Simulation summary

[BLYP] Pd (Fm-3m): longitudinal speed of sound = 4.00 km/s, transverse speed of sound = 1.68 km/s, Debye temperature = 219 K [experimental value: longitudinal speed of sound = 4540 m/s (fcc, 293 K), transverse speed of sound = 1900 m/s (fcc), Debye temperature = 274 K (fcc)]
[GGA-PBEsol] CaZnOS (P63mc): lattice constant a = 3.727 Å, lattice constant c = 11.244 Å [experimental value: a = 3.757 Å (hexagonal)]